Computed values

compound & symmetry & functional & mixing energy relative to HfZrCl$_8$ and HfZrBr$_8$ in the P2 structure [meV per atom] \\
\hline
ZrHfBr$_7$Cl & No. 1 & optB88-vdW & 1.080 \\